Within ωB97M-V//ωB97X-D3(BJ), gaseous LuH (name: lutetium monohydride) is found to have a Lu 6s share of the orbital emptied by vertical ionization of 66 %, a H 1s share of the orbital emptied by vertical ionization of 14 %, a Lu 5d share of the orbital emptied by vertical ionization of 10 %, a share of the orbital emptied by vertical ionization that lies outside the free atoms' occupied shells of 10 % and a root-mean-square radius of the orbital emptied by vertical ionization of 2.0 Å. Within r2SCAN+rVV10, the reaction N-H* + HfCl4 → N-HfCl3* + HCl at a full inhibitor layer of pivalic acid (bound by tBuCOOH + NH2* → C5H9O2* + NH3; 3.4 per nm²), less one molecule per cell, on amorphous Si3N4 with 4.3 NH2 and 4.3 NH per nm² (1.16 nm² cell) (remark: not checked against measurements; from a constrained structure, not a true saddle; its edge-sharing tetrahedra may be unusually reactive; one patch of a glass that a learned potential made; the slab has a lower form; the true top may be higher) is found to have a transition-state energy (relative to the separated reactants) of 0.49 eV, an activation barrier (from the adsorbed state) of 1.88 eV and a shift of the transition-state energy by the inhibitor (inhibited less uninhibited surface, each at its best site) of 1.78 eV. Within transition-state theory on r2SCAN+rVV10, the reaction Ru(tmm)(CO)3 → C7H5O3Ru* + H* (by C-H scission; Ru(tmm)(CO)3 = tricarbonyl(trimethylenemethane)ruthenium) at a full inhibitor layer of butanethiol (bound by BuSH → C4H9S* + ½ H2; 5.9 per nm²), less one molecule per cell, on bare Mo(110) (1.54 nm² cell, gas at 10 Pa) (remark: not checked against measurements; an unconfirmed saddle; assumes that the H is carried off; with estimated vibrations) is found to have a log10 of the net rate per site in s⁻¹, ignoring competing reactions (150 °C) of -6.1, a log10 of the net rate per site in s⁻¹, ignoring competing reactions (250 °C) of -5.5 and a log10 of the net rate per site in s⁻¹, ignoring competing reactions (350 °C) of -5.1. Within RPBE//r2SCAN+rVV10, the etch reaction PbF2(s) + Hhfac(g) → PbF(hfac)(g) + HF(g) of bulk PbF2 crystal (Fm-3m) (remark: only r2SCAN+rVV10 has a lab check's verdict) is found to have an overall reaction energy per atom removed of 1.16 eV. Within one-shot HSE06 on r2SCAN+rVV10 orbitals and geometries, a freestanding (110)-oriented Hf0.5Zr0.5O2 thin film 8 cation layers thick, cut from the ferroelectric orthorhombic Pca2_1 phase ([001] polar axis, Hf and Zr on alternating atomic planes, NH3 adsorbed on both surfaces at 3 per 37 Å² each) (remark: this method missed its lab check; some molecules are loosely bound and turn easily; sensitive to the arrangement of H; the k-mesh can miss a band edge) is found to have an ionisation energy (from the bulk band edge, mean of both faces) of 6.18 eV. the aqueous cleavage of the Ga-P bond of Ga(OH)2(H2O)-PH2 (a cluster model of GaP) by acid hydrolysis with H3O⁺ (6 further explicit waters, etchant at 1 mol/L, hydrolysis) was studied in ωB97M-V/SMD//B3LYP-D4 (remark: this method missed its lab check; the change with temperature is unreliable; the metal has fewer neighbors than in many solids, so may react far more easily than its film; the metal may hold too few waters; ωB97M-V's barriers on metals are below measured ones), where its Gibbs energy barrier at 80 °C (largest rise from the reactants or any minimum reached first) equals 72.4 kJ/mol, its log10 of the Eyring rate per bond in s⁻¹ (80 °C, 1 mol/L of etchant) equals 2.2, its Gibbs energy barrier at 160 °C (largest rise from the reactants or any minimum reached first) equals 73.3 kJ/mol and its log10 of the Eyring rate per bond in s⁻¹ (160 °C, 1 mol/L of etchant) equals 4.1. An O atom (bonded to 2 In and 1 Zn at 1.97 to 2.20 Å) in amorphous InGaZnO4 of low density (4.75 g/cm³) (defect-free, quenched sample 1) was studied in HSE06 on r2SCAN geometries (remark: such values missed their lab check; a learned potential made the glass), where its quadrupole coupling C_Q of ¹⁷O equals 6.22 MHz. Within optB88-vdW//rev-vdW-DF2, adsorbed HCN on Ir(111) with preadsorbed CH at 5.8 per nm² (simulation cell of 1.03 nm² in the surface plane) (remark: the same calculation in rev-vdW-DF2 missed its lab check on clean surfaces) is found to have an adsorption energy (negative if bound) of -0.90 eV and a change in adsorption energy from the clean surface (positive if weaker) of 0.38 eV. The reaction O-[C3H9Si]* + MoF6 → O-MoF5* + [C3H9Si]F at a full inhibitor layer of (dimethylamino)trimethylsilane (bound by SiMe3(NMe2) + H* → SiC3H9* + C2H7N; 2.7 per nm²) on amorphous Al2O3 with 7.2 OH per nm² (1.11 nm² cell, gas at 10 Pa) was studied in transition-state theory on optB88-vdW//r2SCAN+rVV10 (remark: not checked against measurements; one patch of a glass that a learned potential made; the slab has a lower form; with estimated vibrations), where its log10 of the net rate per site in s⁻¹, ignoring competing reactions (250 °C) equals -6.8, its log10 of the net rate per site in s⁻¹, ignoring competing reactions (400 °C) equals -5.6 and its log10 of the net rate per site in s⁻¹, ignoring competing reactions (550 °C) equals -4.7. Within HSE06-D3(BJ)//r2SCAN+rVV10, the ligand transfer F* + HCOOH → HCOO* + HF, which hands HCOO to a top Hf atom (originally bonded to 5 F and 3 O) on fluorinated m-HfO2(-111) with 18.3 F/nm² (lateral cell area of 1.31 nm²) (remark: not checked against measurements; the product has a lower form; the starting site has a lower form; the surface is metastable, as it has a lower form) is found to have a reaction energy (from the separated reactants to the separated products) of 0.50 eV and a desorption energy of the gaseous product of 0.39 eV. Within PBEsol, a 5-atom Pt cluster on TiN(111), with a full layer of O in the places of the next N (lowest form found, unreacted with the surface) (remark: the same calculation in r2SCAN+rVV10 missed its lab check; rests on an intact structure that is metastable against reacting with the surface; a cluster changed between flat and heaped in this method; an idealized termination; the flat form isn't level) is found to have a binding energy per atom against isolated adatoms (positive if bound) of 1.99 eV, an energy per atom relative to the bulk metal of 2.40 eV and an energy to split into adsorbed clusters of 3 and 2 atoms of 3.34 eV. Within HSE06-D3(BJ)//r2SCAN+rVV10, a neutral Ge atom on Si's site in clean (001) surface of silicon with 2×1 periodicity (2.36 nm² slab cell) (remark: r2SCAN+rVV10 missed its lab check) is found to have a segregation energy from the ninth atomic layer to the sixth atomic layer (negative if favourable) of 0.00 eV. Within DD-RSH-CAM, a Na atom occupying a B lattice site in zinc-blende boron phosphide (remark: a charge may not be stable) is found to have a highest stable charge of 2 e and a lowest stable charge of -2 e. GaN (wurtzite), Sr content 12.5% and Zr content 12.5% of cation sites (0 GPa, Ga36Sr6Zr6N48 quasirandom supercell, single configuration) was studied in r2SCAN+rVV10 (remark: this method missed its lab check), where its optical permittivity perpendicular to c equals 6.04 and its optical permittivity along c equals 6.16. a single Mo adatom on one layer of pseudomorphic Ru on Cu(111) was studied in transition-state theory on RPBE (remark: not checked against measurements; the search for paths was incomplete; a saddle lies slightly off the traced path; the adatom is partly embedded, or the surface buckles under it; the added element's arrangement is assumed; the prefactor is assumed, and may be tenfold off), where its rate per path of hopping in the easiest direction (25 °C) equals 2.7e+08 s⁻¹, its rate per path of hopping in the easiest direction (100 °C) equals 2.5e+09 s⁻¹, its rate per path of hopping in the easiest direction (250 °C) equals 3.6e+10 s⁻¹ and its rate per path of hopping in the easiest direction (400 °C) equals 1.6e+11 s⁻¹. Within RPBE on rescaled r2SCAN geometries, a free-standing 0.6 nm diameter [110] nanowire of TaAs (I41md) (8 atoms per repeat, as Ta4As4) (remark: not checked against measurements; partly reconstructed from the ideal cut) is found to have an excess energy over the bulk crystal (0 K) of 0.518 eV/atom and an excess energy per nominal surface area (0 K) of 0.71 J/m². AgTaO3 crystallized in a perovskite lattice (relaxed to zero stress, R-3c symmetry) was studied in r2SCAN+rVV10 (remark: not checked against measurements), where its share of Ag in the valence band edge equals 0.63, its share of O in the valence band edge equals 0.36 and its share of Ta in the conduction band edge equals 0.97. Within r2SCAN+rVV10, rutile TiO2 with 1 Ti replaced by Zn and 1 oxygen vacancy in a supercell of 8 formula units (most stable of the configurations tested, unstressed, monoclinic Cm) (remark: not checked against measurements) is found to have a share of O in the valence band edge of 0.97, a share of Ti in the conduction band edge of 0.94 and a share of O in the conduction band edge of 0.06. The etch step (*O)3SnF + HF(g) → (*O)2SnF2···*OH (HF adding across the Sn-O back bond; Sn in place of the reacting Si atom) on hydroxylated α-cristobalite SiO2(101) (4.9 OH/nm², single silanols) (periodic slab with a lateral area of 1.63 nm²) was studied in transition-state theory on rev-vdW-DF2//r2SCAN+rVV10 (remark: r2SCAN+rVV10 missed its lab check on barriers; a lower adsorbed state, with the proton already passed, may exist), where its log10 of the rate constant of crossing the barrier in s⁻¹ (from the adsorbed state, 25 °C) equals 8.6, its log10 of the rate constant of crossing the barrier in s⁻¹ (from the adsorbed state, 250 °C) equals 10.5 and its log10 of the rate constant of crossing the barrier in s⁻¹ (from the adsorbed state, 600 °C) equals 11.6. A Si dangling bond (backed by three Si, a model of the Pb1 centre) near the interface of interface between SiO2 and Si(001) in model 2 (1.1 Å into the Si from interface 2, total charge -1, reaction: Si-H + H in a bond of the channel → bare Si + H2) was studied in HISS + transition-state theory with a kT/h prefactor (remark: one path at one site in one model; the bonds that change differ from those named; the same calculation in HSE06 missed its lab check), where its log10 of the zero-point-corrected forward rate per second (at 125 °C) equals 3.9, its log10 of the zero-point-corrected forward rate per second (at 400 °C) equals 7.8, its log10 of the zero-point-corrected reverse rate per second (at 125 °C) equals 3.8 and its log10 of the zero-point-corrected reverse rate per second (at 400 °C) equals 7.7. Within PBEsol + non-self-consistent spin-orbit coupling on rescaled r2SCAN geometries, an unsupported 1.11-nm-thick nanosheet with (100) faces, made of cubic W (tungsten) (Im-3m, no. 229) (thickness 7 ML, temperature 300 K, current direction [011]) (remark: not checked against measurements; the relaxation wasn't fully converged; functionals differ widely on its moments) is found to have a ballistic conductance per width (Fermi level shifted by -0.2 eV) of 7.18 G₀/nm, a ballistic conductance per width (Fermi level shifted by -0.1 eV) of 8.62 G₀/nm, a ballistic conductance per width (Fermi level shifted by +0.1 eV) of 8.56 G₀/nm and a ballistic conductance per width (Fermi level shifted by +0.2 eV) of 9.94 G₀/nm. H at an interstitial site in zinc-blende silicon carbide (3C polytype, charge -1, Td symmetry, local vibrational mode: the only one, 3-fold degenerate) was studied in PBEsol at r2SCAN's lattice, where its harmonic wavenumber equals 1399 cm-1. Within rev-vdW-DF2, solid Zn(hmds)2 (molecular crystal, space group P21/c, Z = 4 in the primitive cell) is found to have a mean Zn-N bond length of 1.827 Å, a shortest intermolecular H-H contact of 2.17 Å, a shortest intermolecular C-C contact of 3.48 Å and a shortest intermolecular C-H contact of 2.92 Å. An O atom (bonded to 4 Zn at 1.94 to 2.02 Å) in a-InGaZnO (In:Ga:Zn = 1:3:6) (undefected host, quenched structure no. 4) was studied in r2SCAN with semicore states (remark: such values missed their lab check; a learned potential made the glass), where its quadrupole coupling C_Q of ¹⁷O equals -2.20 MHz. the Se–Rh pair (neutral atoms, isolated) (lowest-lying state found, rV(r)/(Z_1Z_2) in atomic units) was studied in scalar-relativistic r2SCAN (remark: not checked against measurements), where its screening function (1.3 Å apart) equals 0.00227, its screening function (1.4 Å apart) equals 0.00143, its screening function (1.5 Å apart) equals 0.000844, its screening function (1.6 Å apart) equals 0.000436, its screening function (1.8 Å apart) equals -5.12e-05 and its screening function (2 Å apart) equals -0.000268. Within ωB97M-V/SMD//B3LYP-D4, the intermediate in the aqueous cleavage of the Si-H bond of SiH(SiH3)2-H (a cluster model of silicon) by water (3 further explicit waters, in pure water, associative path; at this point: adduct) is found to have a Si-H Wiberg bond order (bond to the leaving group) of 0.91, an intrinsic atomic orbital charge on the central Si of 0.37 e, an intrinsic atomic orbital charge on the leaving H of -0.16 e and a Si-O Wiberg bond order (new bond) of 0.31. Within HSE06, a Ni atom occupying a Ga lattice site in monoclinic gallium oxide (charge 0, spin 1/2, on the Ga site with 6 O at a mean 2.00 Å, about C1 symmetry, nucleus: Ga with 4 O at 1.81 to 1.87 Å, 3.37 Å from the atom with the most spin) (remark: the isotropic part lacks core polarization) is found to have an isotropic ⁶⁹Ga hyperfine coupling a of 9.28 MHz and an axial ⁶⁹Ga hyperfine coupling b (A∥ = a + 2b) of 1.83 MHz. Within r2SCAN+rVV10, one Cd atom on free-standing monolayer h-BN with a single N vacancy (where it lands from below) (remark: this method missed its lab check) is found to have a height above the sheet's mid-plane of -2.74 Å. Within r2SCAN + T-matrix and Boltzmann transport, Na at an interstitial site in ZB gallium arsenide (q = +1, defect density 1×10²⁰ cm⁻³, without phonon-carrier scattering) (remark: this method missed its lab check on dopants that give free carriers; the defect's scattering is probably a little low) is found to have a lattice thermal conductivity at 200 K of 47.1 W/(m K), a lattice thermal conductivity at 400 K of 24.2 W/(m K) and a lattice thermal conductivity at 600 K of 16.2 W/(m K). Within RPBE ΔSCF on r2SCAN+rVV10 geometries, a surface Ru atom (bonded to 9 Ru, and to N of the adsorbate; 0.1 Å above the adsorbate-free surface's top heavy atom) beside reacted N2O (split into N2 (on Ru) and O (on Ru)) on bare Ru(0001) slab (surface concentration Γ = 0.99 nm⁻²) (remark: other products may be lower) is found to have a core-level Ru 3d5/2 binding energy (from the Fermi level, calibrated to one measured line) of 279.94 eV and a core-level Ru 3d5/2 binding-energy shift (relative to the substrate's own line) of -0.05 eV. A Ga atom (neighbours O at 1.82, 1.83 and 1.86 Å; nearest metal Zn at 2.84 Å; 1.65 Å from the defect) with the most spin in its sphere at an O vacancy (charge +1; the missing O was bonded to 1 In, 1 Ga and 1 Zn; nearest metals Ga at 1.6 Å, Zn at 1.7 Å, In at 2.3 Å, Zn at 3.4 Å and In at 3.5 Å) in a-InGaZnO (In:Ga:Zn = 5:1:3) was studied in r2SCAN (remark: a learned potential made the glass; it may ionize in a larger cell; this form is never the stable one in HSE06), where its net s spin on the atom (in its PAW sphere) equals 0.061 electrons, its net p spin on the atom (in its PAW sphere) equals 0.089 electrons and its net d spin on the atom (in its PAW sphere) equals 0.013 electrons. the Ne–Ga pair (neutral atoms, isolated) (lowest-lying state found, rV(r)/(Z_1Z_2) in atomic units) was studied in scalar-relativistic r2SCAN (remark: not checked against measurements), where its screening function (0.15 Å apart) equals 0.349, its screening function (0.2 Å apart) equals 0.266, its screening function (0.25 Å apart) equals 0.213, its screening function (0.3 Å apart) equals 0.169, its screening function (0.35 Å apart) equals 0.133 and its screening function (0.4 Å apart) equals 0.105.